scalar-relativistic r2SCAN gives an isolated neutral B–Co atom pair (lowest-energy state found, with respect to the isolated atoms) (remark: not checked against measurements; r2SCAN's free Co atom has a configuration that isn't the lowest in CCSD(T)) an interaction energy (0.6 Å apart) of 158.7 eV, an interaction energy (0.7 Å apart) of 85.30 eV, an interaction energy (0.8 Å apart) of 45.89 eV, an interaction energy (0.9 Å apart) of 24.60 eV, an interaction energy (1 Å apart) of 12.79 eV and an interaction energy (1.1 Å apart) of 6.000 eV.
r2SCAN + Landauer transport predicts that the hcp Ru(0001) / 7 atomic planes of N-terminated rock-salt TiN(111) / bcc Mo(110) junction (layers named in order from the bottom, domain matching 15:12:14 in surface cells, strain within 3.8%, close-packed rows offset in azimuth by 19° then 0° relative to the preceding layer) (remark: this method missed its lab check on sharp joins of pure metals; an idealized interface) has a specific resistance of 2.67 fΩ m², a mean electron reflection probability (incident from the lower Ru) of 82.4 %, a mean electron reflection probability (incident from the upper Mo) of 75.4 % and a Landauer conductance per area of 0.2955 ×10¹⁵ S/m².
DFT-r2SCAN predicts that a self-supporting film (orientation (111), thickness 0.62 nm) of NiSi2 (No. 225) (6 atomic planes, both sides ending in Si 0.78 Å above the adjacent Ni plane as cut, ordered N overlayer adsorbed on the upper side at 8 atoms nm⁻², current in the [1-21] direction at 300 K) (remark: not checked against measurements; the adsorbed layer is unstable against desorbing as molecules; for the clean film: a slightly lower magnetic state may exist) has a ratio to the clean film's ballistic conductance (along the same crystal direction) of 0.864.
PBEsol on r2SCAN+rVV10 geometries gives Ba/F co-substituted anatase TiO2 with 1 Ba on the Ti sublattice and 2 F on the O sublattice per 16 f.u. (lowest-energy configuration found, relaxed to zero stress, space group P-4m2, parent anatase axes with a ≤ b) (remark: not checked against measurements) a mean Born effective charge of Ti along a of 6.30 e, a mean Born effective charge of Ti along b of 6.30 e, a mean Born effective charge of Ti along c of 5.61 e, a mean Born effective charge of Ba along a of 2.70 e, a mean Born effective charge of Ba along b of 2.70 e and a mean Born effective charge of Ba along c of 3.21 e.
DFT-HSE06 predicts that Cl on O's site in YAG (Y3Al5O12) (Ia-3d) (remark: a lower state may be missing; a charge may not be stable; the carriers may be the host's own; the host's gap may be too narrow; this method missed its lab check) has a transition level above valence band (0/-1) of 6.07 eV and a transition level below conduction band (0/-1) of 0.22 eV.
rev-vdW-DF2//r2SCAN+rVV10 gives the reaction Ru(PhEt)(Et-chd) → Ru(PhEt)* + Et-chd* (Ru(PhEt)(Et-chd) = (1-ethyl-1,4-cyclohexadiene)(ethylbenzene)ruthenium) at a full inhibitor layer of acetic acid (bound by AcOH → C2H3O2* + ½ H2; 7.6 per nm²), less one molecule per cell, on pristine Ru(0001) (1.57 nm² periodic slab model) (remark: not checked against measurements; a surface atom is drawn up, over an unknown barrier; from a constrained structure, not a true saddle; its electronic state is in doubt) a transition-state energy (relative to the separated reactants) of 7.34 eV, an activation barrier (from the adsorbed state) of 7.86 eV and a shift of the transition-state energy by the inhibitor (inhibited less uninhibited surface, each at its best site) of 9.00 eV.
r2SCAN+rVV10 predicts that In,Ta-codoped polar orthorhombic ZrO2 (Pca2₁) with 3.12% In and 3.12% Ta on the cation sites (cell relaxed to zero stress, single Zr30InTaO64 SQS, all units switched together through Pbcm, oxygen penetrating the cation planes) (remark: this method missed its lab check; real films switch at far lower fields) has an intrinsic coercive field from the path's steepest slope (forward) of 13.8 MV/cm and an intrinsic coercive field from the path's steepest slope (backward) of 13.8 MV/cm.
DFT-HSE06 predicts that Fe-doped polar orthorhombic HfO2 (Pca2₁) with Fe on 18.8% of cation sites and charge-compensating vacancies on 4.69% of O sites (zero stress, single Hf26Fe6O61 SQS, single domain, axis 1 ∥ long axis, axis 3 ∥ P (fluorite reference)) (remark: not checked against measurements) has an elastic constant C11 of 261 GPa, an elastic constant C22 of 358 GPa, an elastic constant C33 of 361 GPa, an elastic constant C23 of 109 GPa, an elastic constant C13 of 66 GPa and an elastic constant C12 of 95 GPa.
r2SCAN+rVV10 gives a free-standing (010) film of 6 cation layers cut from antipolar orthorhombic (Pbca) HfO2 (indexed on a 10.0 × 5.2 × 5.0 Å cell, at -3% biaxial strain, bare) (remark: not checked against measurements) an in-plane stress along the cell's 4.89 Å edge (of the equally strained bulk crystal, positive if tensile) of -13.15 GPa, an in-plane stress perpendicular to the cell's 4.89 Å edge (of the equally strained bulk crystal, positive if tensile) of -12.05 GPa, an in-plane shear stress magnitude along the cell's 4.89 Å edge (of the equally strained bulk crystal) of 0.01 GPa, a surface stress along the cell's 4.89 Å edge (positive if tensile) of 1.79 N/m, a surface stress perpendicular to the cell's 4.89 Å edge (positive if tensile) of 1.36 N/m and a magnitude of the shear surface stress along the cell's 4.89 Å edge of 0.02 N/m.
DFT-HSE06 gives an O vacancy with added H near the interface of amorphous HfO2 on amorphous In3GaZn2O8 (1.2 Å into the amorphous In3GaZn2O8 from interface 1) (remark: one site in one model; the passivant doesn't stay bonded at the defect) a net spin moment (charge state +2) of 1 μB, a length of the H atom's shortest bond, to O (charge state +2) of 0.995 Å, an intrinsic atomic orbital (IAO) charge of the H atom (charge state +2) of 0.36 e and a largest Hirshfeld spin of one atom, on In (charge state +2) of 0.38 μB.
harmonic transition-state theory on optB88-vdW//rev-vdW-DF2 predicts that the reaction Ir(acac)* → Ir(CH3C(O)CC(CH3)O)* + H* on Ir(211) (acac: acetylacetonate) (remark: the same calculation in rev-vdW-DF2 missed its lab check on barriers) has a log10 of the forward rate constant in s⁻¹ (200 °C) of 6.1, a log10 of the forward rate constant in s⁻¹ (300 °C) of 7.4, a log10 of the forward rate constant in s⁻¹ (400 °C) of 8.3 and a log10 of the backward rate constant in s⁻¹ (300 °C, per site at unit coverages) of 4.4.
PBEsol with a finer k-mesh on r2SCAN+rVV10 geometries gives tetragonal (P4mm) BaTiO3(001) sandwiched between short-circuited Pt(001) electrodes (9 cation planes thick, ending in BaO, fcc Pt strained to fit the film, abrupt single-domain model) (remark: the same calculation in HSE06 missed its lab check; the film is so thin that its interfaces distort its middle) an electron barrier (interface that the polarization points away from) of 0.48 eV, an electron barrier (interface that the polarization points toward) of 0.74 eV, a hole barrier (interface that the polarization points away from) of 1.36 eV and a hole barrier (interface that the polarization points toward) of 1.10 eV.
RPBE//r2SCAN+rVV10 gives the removal of one surface atom as Mo(g) on clean Mo(100) surface after uptake of 7.6 N atoms/nm² (in-plane supercell area: 0.79 nm2) (remark: not checked against measurements; an upper bound; r2SCAN+rVV10's magnetism here may be an artefact) a removal energy (at the easiest site found, with any ligands taken from the surface) of 5.70 eV.
r2SCAN+rVV10 gives HfCp2Me2 adsorbed on Si(100)-(2×1), with one H on each dimer atom (molecularly adsorbed at 0.85 per nm²) a deformation energy of the surface of 0.01 eV, a deformation energy of the adsorbate of 0.02 eV, an interaction energy of the deformed adsorbate and surface of -0.53 eV and a nonlocal dispersion term of the adsorption energy of -0.45 eV.
transition-state theory on HSE06-D3(BJ)//r2SCAN+rVV10 gives the reaction GeH4 → GeH3* + H* (with the H going to the surface's O, opening one of the surface's Si-O bonds) on amorphous SiO2 with 4.1 OH per nm² (1.45 nm² cell, gas at 10 Pa) (remark: r2SCAN+rVV10 missed its lab check on sticking probabilities; one patch of a glass that a learned potential made; the reference surface relaxed to a lower form; the slab has a lower form; with estimated vibrations) a log10 of the rate constant of the reaction from the adsorbed state in s⁻¹ (250 °C) of -10.7.
rev-vdW-DF2 gives surface-bound Mo(HF)(NH)F2 on (001)-oriented, Mo/N-terminated beta-phase Mo2N (remark: this method missed its lab check; some starts fell apart, so it may be short-lived) a formation energy (against Mo(s), HF(g), NH3(g) and H2(g)) of -2.89 eV.
transition-state theory on r2SCAN+rVV10 gives the reaction O-H* + Ru(tmm)(CO)3 → O-Ru(CO)3(tmm·H)* (Ru(tmm)(CO)3 = tricarbonyl(trimethylenemethane)ruthenium) on O-terminated TiN(111) with 1 ML O on the sites of the next N layer and H on 1/3 of the O atoms (0.93 nm² surface unit cell, gas-phase pressure of 10 Pa) (remark: this method missed its lab check on sticking probabilities; a structure isn't fully relaxed; the saddle may be that of another motion) a Arrhenius activation energy of the reaction from the adsorbed state (250 °C) of 1.53 eV, a log10 of the prefactor of the reaction from the adsorbed state in s⁻¹ (250 °C) of 12.9, a log10 of the rate constant of the reaction from the adsorbed state in s⁻¹ (250 °C) of -1.8, a log10 of the reverse rate constant in s⁻¹ (250 °C) of -0.8 and a log10 of the forward rate per site in s⁻¹, ignoring the reverse reaction (250 °C) of -8.9.
ωB97M-V//r2SCAN+rVV10 predicts that the reaction Mo(NMe2)3* + H2 → MoH(NMe2)2* + HNMe2 on amorphous Al2O3 (7.2 OH per nm²) with Mo(NMe2)4 chemisorbed at a surface O-H site as O-Mo(NMe2)3* after loss of one dimethylamine molecule (1.11 nm² periodic slab model) (remark: not checked against measurements; one patch of a glass that a learned potential made; the path was followed in a higher electronic state; the precursor's own reaction is doubtful; the slab has a lower form) has a desorption energy of the gaseous product of 1.60 eV.
r2SCAN-D4//ωB97X-D3(BJ) predicts that the removal of CF3 from gaseous C2F5CN to leave CF2CN (parent molecule: pentafluoropropionitrile) (remark: not checked against measurements) has a bond dissociation energy at 0 K of 3.26 eV.
rev-vdW-DF2 gives the surface reaction SiF2I_ads → SiF2_ads + I_ads on NiSi(010) terminated by both Ni and Si atoms (axis convention b < a < c) (remark: this method missed its lab check) an activation barrier from the adsorbed reactant of 0.20 eV.
RPBE on r2SCAN geometries gives a Co-on-Ni substitution (Co(Ni)) in AlNi (No. 221) (remark: not checked against measurements) a solution energy (against bulk Co and bulk Ni) of 0.25 eV.
TASK gives oxygen vacancy near the Si4O5N2/Si(001) interface (d = 0.6 Å into Si from interface 2, 2 bonded Si neighbours) (remark: one site in one model; shallow levels aren't counted; a nearby site is lower; a lower state of another sort isn't counted) a stable charge across the gap of Si of 0.00 e.
DFT (LDA) predicts that Ca-alloyed BaTiO3 perovskite with 6 Ca on the Ba sublattice per 8 formula units (one special quasirandom structure, stress-free) (remark: not checked against measurements; the perovskite cell's tilts and polarity may come from its cation order) has an energy relative to 0.25 perovskite BaTiO3 + 0.75 perovskite CaTiO3 of 128.1 meV per formula unit.
DFT-PBEsol predicts that an Cu vacancy in the (110) surface of fcc Cu (unreconstructed surface) (remark: not checked against measurements) has a formation energy (against the bulk) of 0.35 eV.
HISS gives a N interstitial (N(i)) in GaInO4Zn (No. 10) (no cation disorder, net spin moment 2 μB in charge state +1 and 1 μB in charge state 0, charge state +1 being a metastable configuration) (remark: one charge is never the lowest (negative U); such values missed their lab check) an emission width at 0 K (hole capture at charge 0) of 0.52 eV.
DFT-PBEsol gives a random distribution of silicon vacancies in RuSi (No. 221) (concentration 24% on the silicon sublattice, 11.8 per 100 sites overall) a density of states at the Fermi level of 0.69 states/(eV atom).
DFT-r2SCAN gives an N vacancy in a stack of amorphous ZrO2 between TiN(001) electrodes (4.2 Å inside the electrode from interface 1, at a site bonded to 6 Ti, 8.6×10¹³ per cm²) (remark: one site in one model; not checked against measurements) a formation energy at the electrode's Fermi level (against N2 molecules) of 2.84 eV.
DFT-PBEsol gives Sr-deficient perovskite SrTiO3 with 1 Sr-site vacancy and 2 Sr-site Y per 8 f.u. (lowest arrangement found, stress-free, space group Pmm2, pseudocubic axes a ≤ b ≤ c, single domain at 0 K and fixed strain) (remark: the same calculation in r2SCAN+rVV10 missed its lab check; the cell is polar, so this may be a frozen ferroelectric's response; omits the quantum motion that keeps real SrTiO3 non-polar) a mean static permittivity of 60.5, a static permittivity along a of 76.4, a static permittivity along b of 81.6 and a static permittivity along c of 23.4.
RPBE-D3//r2SCAN+rVV10 predicts that SiMe3(NMe2) adsorbed on bare rutile TiO2(110) (molecularly adsorbed at 0.87 per nm²) (remark: not checked against measurements; depends on the slab's thickness) has an adsorption energy (negative if bound) of -1.11 eV.
DFT-HSE06 predicts that interstitial chlorine in amorphous indium zinc oxide (In:Zn = 1:2) (at a site where it rests at charge -1 as a chloride ion, with Cl bonded to Zn at 2.25 Å, Zn at 2.53 Å, In at 2.59 Å, Fermi level at the conduction band minimum, against ½Cl2) (remark: a learned potential made the glass; not checked against measurements; one site in one model) has a formation energy (charge -1) of -0.22 eV.
RPBE at r2SCAN's lattice gives interstitial N in β-Si3N4 (P63/m) (charge -3, C3h symmetry) a mean distance from N to 3 Si neighbours (for the defect's N) of 1.758 Å.
B2GP-PLYP-D3(BJ)//ωB97X-D3(BJ) predicts that the gas-phase dissociative electron attachment e⁻ + La(tBu)Cl2 → LaCl2⁻ + tBu (remark: not checked against measurements) has a thermochemical threshold energy at 0 K of 1.26 eV.